DFT results

Task: estimate the rev-vdW-DF2//r²SCAN+rVV10 result for the reaction 2 As (top layer) → As2(g) + a dimer vacancy (desorption of a group V dimer) at the two atoms of one dimer (bare As and bare As) on 2×1-reconstructed clean Si(001) (2.36 nm² supercell) (remark: not checked against measurements; its electronic state is in doubt).
Answer: energy of reaction to the separated products 4.93 eV

Task: estimate the HSE06 result for Si on Zn's site next to a vacancy of Zn in wurtzite ZnO (P63mc) (charge +2, spin 1, about Cs symmetry, nucleus: Zn with 4 O at 1.94 to 2.00 Å, 2.0 Å from the atom with the most spin, mean of 2 alike, the lower in isotropic coupling's size of 2 such) (remark: the isotropic part lacks core polarization).
Answer: zinc-67 hyperfine interaction along the principal axis of weakest coupling -8.39 MHz, ⁶⁷Zn principal hyperfine coupling constant (intermediate in magnitude) -9.12 MHz and largest-magnitude principal value of the ⁶⁷Zn hyperfine tensor -11.5 MHz

Task: estimate the HSE06 on r²SCAN geometries result for the 30° Shockley partial in cubic zinc monoselenide (F4̄3m) (Burgers vector 1/6⟨112⟩, line along ⟨110⟩, glide plane (111), core structure: glide set, unreconstructed, dipole array with cores 19 Å apart) (remark: the same calculation in r2SCAN missed its lab check).
Answer: core energy relative to the lowest-energy core structure in r2SCAN, average of the Se and Zn cores 0.001 eV/Å

Q: What does RPBE give for the point defect Hᵢ in metallic silver (in the energetically most favorable arrangement on its migration route) (remark: a rival form or path lies close; the same calculation in PBEsol missed its lab check)?
A: The defect relaxation volume is 3.4 Å³.

Task: estimate the rev-vdW-DF2 with spin-orbit coupling result for Bernal-stacked bilayer BN in the parallel Ab Bc configuration (site order bottom to top, uppercase = anion, symmetric double-gate doping, T_el = 300 K, fixed ions, ΔV = V_vac(top) − V_vac(bottom), each extrapolated to the midplane of the outermost atoms) (remark: the same calculation in r2SCAN+rVV10 missed its lab check).
Answer: electrostatic potential difference across the stack at a hole concentration of 3×10¹³ cm⁻² 25.7 mV, electrostatic potential difference across the stack at a hole concentration of 1×10¹³ cm⁻² 68.3 mV, electrostatic potential difference across the stack at a hole concentration of 0.3×10¹³ cm⁻² 108.9 mV and potential jump at n = p = 0 133.4 mV

Q: What does PBEsol on r²SCAN geometries give for an interstitial In solute atom in hydrogen-containing amorphous silicon nitride (SiN:H, 20% H) (charge: +1, configurational average over supercells) (remark: not checked against measurements; the glass is a bond-switching model; the guest binds to a flaw of the glass in some cells)?
A: The energy barrier to migrate 10 Å from the most stable site is 2.13 eV.

Q: What does PBE0-D3(BJ)//ωB97X-D3(BJ) give for the H⁻ + ZrH₂⁺ ion-pair channel of gas-phase ZrH₃ under electron impact (remark: not checked against measurements)?
A: The thermochemical reaction threshold ΔE(0 K) is 9.39 eV.

Q: What does HSE06 give for the point defect N_O in m-zirconium(IV) oxide (ground-state configuration in each charge state) (remark: the supercell may bias an open shell's anisotropy; not checked against measurements)?
A: The biaxial strain coefficient of the formation energy ((001) plane, tensile strain positive) in charge state +2, Fermi energy at the valence-band maximum is -2 meV/% and the dE^f/dε under [100] uniaxial tension, charge state +2, E_F = E_V is 14 meV/%.

Q: What does r²SCAN+rVV10 give for the reaction Si-N + CH3OH → Si-OCH3 + H-N of one molecule with one Si-N bond in amorphous hydrogenated silicon nitride (SiN:H) with 20 atomic percent hydrogen (simulation cell Si₄₄N₆₂H₂₆) (at one 1.79 Å bond picked for a low transition state, with the attacked Si bonded to 1 H and 3 N, and the leaving N to 1 H and 2 Si at angles of 119° and 126° to the bond, in the product) (remark: the glass is a bond-switching model)?
A: The Si–N distance for the scissile bond (attacked to departing atom) is 2.81 Å, the Si(attacked)–O(molecule) distance is 1.67 Å, the distance of the transferred hydrogen atom from the molecule's oxygen atom is 1.74 Å and the distance d(N–H) between the leaving and transferred atoms is 1.02 Å.

Q: What does PBEsol ΔSCF on r²SCAN geometries give for the F_O–N_O complex in rutile tin(IV) oxide (P4₂/mnm) (charge 0, atom: Sn with 1 N at 2.00 Å, 4 O at 2.03 to 2.08 Å and 1 F at 2.27 Å, 2.0 Å from the defect) (remark: such values missed their lab check, which had only other elements)?
A: The Sn 3d core-level shift relative to the perfect crystal is -0.11 eV.

Q: What does HSE06 on r²SCAN geometries give for an In atom (bonded to 6 O; to 5 O without the defect; 3.83 Å from the defect) at interstitial H (charge -1; as H on metal; nearest metals Ga at 1.6 Å, Zn at 2.0 Å, Ga at 2.8 Å, In at 3.0 Å and Ga at 3.3 Å) in amorphous InGaZnO4 (remark: such values missed their lab check, which had only other elements; a learned potential made the glass; usually not the lowest form at this charge; includes a lasting rearrangement of the glass)?
A: The C_Q (e²qQ/h) of ¹¹⁵In is 247 MHz.

Task: estimate the rev-vdW-DF2 result for the reaction Al(C2H5)(Cp)* → Al(Cp)* + C2H5* on Al-terminated Al3Ti(110) (remark: this method puts whole depositions too far uphill).
Answer: Δ_rE for separately adsorbed species 0.01 eV

Task: estimate the r²SCAN+rVV10 result for the reaction C2H3O2* → C2H3O* + O* at a full inhibitor layer of acetic acid (bound by AcOH → C2H3O2* + ½ H2; 7.4 per nm²) on bare W(110) (1.48 nm² cell) (remark: this method missed its lab check on layers' densities and losses).
Answer: energy barrier 2.20 eV

Q: What does ωB97M-V/C-PCM//B3LYP-D4 give for HF attack in water that cleaves the Si–O bond of SiF₃-OAs(OH)₂ (a molecular model of arsenic-doped oxide) (3 extra explicit H2O, [etchant] = 1 M, associative pathway) (remark: this method missed its lab check; a structure keeps a stray imaginary mode)?
A: The Gibbs free energy of the fourth intermediate (adduct) relative to the separated reactants at 25 °C is 24.7 kJ mol⁻¹.

Task: estimate the LAK on r²SCAN geometries result for Si₃Ge:Sb (P-4m2, 4.17% of Si sites, [Sb] = 1.5×10²¹ cm⁻³) (ordered alloy, periodic array of neutral dopants, site beside 2 Si and 2 Ge, at the undoped r2SCAN lattice, site symmetry mm2, no spin-orbit coupling) (remark: the same calculation in HSE06 missed its lab check; another form is close in energy, and other methods may prefer it).
Answer: electron optical mass parallel to c for the rigid-band host at equal carrier concentration 0.508 m_e and rigid-band optical mass m*_opt perpendicular to c of the undoped crystal at matched electron density 0.457 m_e

Task: estimate the r2SCAN result for an In atom (bonded to 5 O and 1 H; to 5 O without the defect; 2.39 Å from the defect) at interstitial H (charge -1; as H on metal; nearest metals Zn at 1.7 Å, Zn at 1.8 Å, In at 2.4 Å, In at 3.2 Å and Ga at 3.2 Å) in amorphous In-Ga-Zn oxide (In:Ga:Zn = 4:2:3) (remark: not checked against measurements; a learned potential made the glass; usually not the lowest form at this charge; includes a lasting rearrangement of the glass; without the cell's charged background, about 0.2 eV higher per unit of positive charge; with the core hole its sign may differ).
Answer: initial-state In 1s core-level binding energy shift relative to the In average in the defect-free film 0.03 eV and defect-induced initial-state shift in the In 1s binding energy of the same atom -0.37 eV

Task: estimate the r²SCAN+rVV10 result for boron-doped wurtzite GaN (8.33% of cation sites) (uniform switching path through layered-hexagonal, (0001) film, ε_biax = 0%, one quasirandom Ga₄₄B₄N₄₈ cell).
Answer: transition-state volume per cation 21.94 Å³, c/a ratio in the transition-state geometry 1.660 and calculated electronic band gap (at the transition state) 2.67 eV

Task: estimate the r2SCAN result for tetragonal BaPd₂Sb₂ (P4/nmm) (r2SCAN-optimized geometry).
Answer: ballistic-limit conductance per cross-sectional area, current crossing the (001) plane 0.171 ×10¹⁵ S/m², ballistic-limit conductance per cross-sectional area, current crossing the (100) plane 0.517 ×10¹⁵ S/m², ballistic-limit conductance per cross-sectional area, current crossing the (110) plane 0.517 ×10¹⁵ S/m², ballistic-limit conductance per cross-sectional area, current crossing the (101) plane 0.482 ×10¹⁵ S/m² and ballistic-limit conductance per cross-sectional area, current crossing the (111) plane 0.496 ×10¹⁵ S/m²

Task: estimate the RPBE result for InP (F-43m) (in hydrostatic tension).
Answer: mean stress σ_m in hydrostatic tension at 12% mean normal strain 7.89 GPa, mean stress σ_m in hydrostatic tension at 14% mean normal strain 7.95 GPa, mean stress σ_m in hydrostatic tension at 16% mean normal strain 7.86 GPa and mean stress σ_m in hydrostatic tension at 18% mean normal strain 7.65 GPa

Q: What does r²SCAN on r²SCAN+rVV10 geometries give for a surface Ir atom (bonded to O and 9 Ir, and to B of the adsorbate; 1.1 Å below the adsorbate-free surface's top heavy atom) beside intact adsorbed BH3 on Ir(111)-(2×2)-O (θ = 1/4, fcc sites) (adsorbate coverage of 0.98 per nm²) (remark: at best metastable, as a reacted form is lower)?
A: The initial-state Bader charge of Ir (no core hole) is 0.02 e and the Bader charge of Ir with the core hole (hole charge included) is -0.14 e.

Task: estimate the r2SCAN result for migration of the Ag interstitial in elemental silicon (path: the lowest for long-range travel, charge +1).
Answer: migration barrier E_m 0.35 eV

Task: estimate the ωB97M-V/SMD//B3LYP-D4 result for the reaction HCl + Ta(O)(OH)₂(NHTa(O)(OH)₂) → Ta(O)(OH)₂(NH₂) + Ta(O)Cl(OH)₂ in aqueous solution (purely implicit solvation in pure water, undissociated molecules at 1 M) (remark: checked against only a few measurements).
Answer: reaction free energy at 25 °C -58.3 kJ mol⁻¹ and electronic energy of reaction -66.2 kJ mol⁻¹

Q: What does r²SCAN+rVV10 give for a shorted FeCAP made of (001)-oriented Pca21 ZrO₂ and (0001)-oriented, molybdenum-terminated MoN electrodes (8 cation layers thick, NiAs-type MoN strained to match the film, single domain with abrupt interfaces, polarization relative to cubic fluorite, layers numbered along the polarization direction) (remark: not checked against measurements; the electrode is strained by up to 7.6%)?
A: The polar cation–anion off-centring along the film normal in cation layer 2 is 0.32 Å, the polar cation–anion off-centring along the film normal in cation layer 3 is 0.33 Å, the polar cation–anion off-centring along the film normal in cation layer 4 is 0.33 Å, the polar cation–anion off-centring along the film normal in cation layer 5 is 0.34 Å, the polar cation–anion off-centring along the film normal in cation layer 6 is 0.34 Å and the polar cation–anion off-centring along the film normal in cation layer 7 is 0.34 Å.

Task: estimate the optB88-vdW//rev-vdW-DF2 result for the deposition reaction MoO₂Cl₂ + 3 SiH₄ → MoSi₂ + SiCl₂ + 4 H₂ + 2 H₂O (solid MoSi₂, all other species gaseous) (remark: this method missed its lab check, putting depositions too far uphill).
Answer: ΔE_elec of reaction -0.78 eV, Gibbs free energy of reaction at 200 °C and 1 bar partial pressure of each gas -2.23 eV, Gibbs free energy of reaction at 300 °C and 1 bar partial pressure of each gas -2.57 eV and Gibbs free energy of reaction at 400 °C and 1 bar partial pressure of each gas -2.91 eV

Task: estimate the transition-state theory on r²SCAN+rVV10 result for bis(diethylamino)silane adsorbed on a full inhibitor layer of (dimethylamino)trimethylsilane (bound by SiMe3(NMe2) → SiC5H14N* + ½ H2; 1.9 per nm²) on bare ruthenium(0001) (1.57 nm² periodic slab, gas held at 10 Pa) (remark: not checked against measurements; it binds more strongly between the inhibitors; with estimated vibrations).
Answer: log10 θ_eq of the intact molecule at 250 °C, neglecting reactions -10.5

Q: What does transition-state theory on rev-vdW-DF2//r²SCAN+rVV10 give for the reaction Si-H* + MoO2Cl2 → Si-(MoO2Cl2·H)* on fully H-covered 4H-SiC(0001) with one adatom on each top Si site (0.98 nm² periodic slab, gas held at 10 Pa) (remark: this method missed its lab check on sticking probabilities; on the hexagonally stacked one of this polytype's two terraces; the product can fall back, so it assumes a further step that takes 1 s)?
A: The lg(r_net / s⁻¹) per site, competing pathways excluded, T = 150 °C is -11.5, the lg(r_net / s⁻¹) per site, competing pathways excluded, T = 250 °C is -9.5, the lg(r_net / s⁻¹) per site, competing pathways excluded, T = 350 °C is -9.1 and the lg(r_net / s⁻¹) per site, competing pathways excluded, T = 450 °C is -9.6.

Q: What does r²SCAN-D4//ωB97X-D3(BJ) give for gaseous TeCl3 (name: tellurium trichloride) (remark: this method's mean absolute error is over its lab check's limit)?
A: The adiabatic electron affinity (AEA) is 3.57 eV.

Task: estimate the PBE0-D3(BJ) result for gaseous SiCl3I.
Answer: μ 0.47 D, E_HOMO -8.28 eV, calculated E_LUMO − E_HOMO 6.70 eV, vibrational energy at 0 K 17.1 kJ mol⁻¹ and standard absolute entropy, 298 K 363 J/(mol K)

Task: estimate the r²SCAN+rVV10 result for H2O adsorbed on a full inhibitor layer of bis(dimethylamino)dimethylsilane (bound by SiMe2(NMe2)2 + H* → SiC4H12N* + C2H7N; 2.0 per nm²) on amorphous TiO2 with 4.1 OH per nm² (1.46 nm² cell) (remark: one patch of a glass that a learned potential made).
Answer: minimum O(molecule)–Ti(surface) distance 2.17 Å, minimum H(molecule)–O(surface) distance 1.69 Å, adsorption-induced elongation of the molecule's longest-stretched O-H bond 3 % and Q_Bader(adsorbate) 0.04 e

Q: What does HSE06 on r²SCAN geometries give for an O atom (bonded to 3 In and 1 Zn; 3.99 Å from the defect) at interstitial H (charge -1; as H on metal; nearest metals In at 1.8 Å, In at 1.9 Å, Zn at 2.9 Å, In at 3.0 Å and Zn at 3.4 Å) in amorphous indium zinc oxide with an atomic In:Zn ratio of 2:1 (remark: such values missed their lab check; a learned potential made the glass; usually not the lowest form at this charge; the sign means little, as η is near 1)?
A: The electric quadrupole coupling constant C_Q of the O-17 nucleus is -2.77 MHz.

Task: estimate the binary-encounter-Bethe (BEB) theory on Hartree-Fock orbitals with an ωB97M-V threshold result for gaseous ScH2 (name: scandium dihydride) (remark: not checked against measurements; Hartree-Fock's electronic state may differ from DFT's).
Answer: Maxwell-averaged electron ionisation rate coefficient ⟨σv⟩ at T_e = 2 eV 7.1e-16 m³/s, Maxwell-averaged electron ionisation rate coefficient ⟨σv⟩ at T_e = 3 eV 3.7e-15 m³/s, Maxwell-averaged electron ionisation rate coefficient ⟨σv⟩ at T_e = 5 eV 1.6e-14 m³/s and Maxwell-averaged electron ionisation rate coefficient ⟨σv⟩ at T_e = 10 eV 6e-14 m³/s

Task: estimate the ωB97M-V//ωB97X-D3(BJ) result for the gas-phase dissociation TeF⁺ → Te + F⁺ (remark: not checked against measurements).
Answer: dissociation energy (T = 0 K) 11.74 eV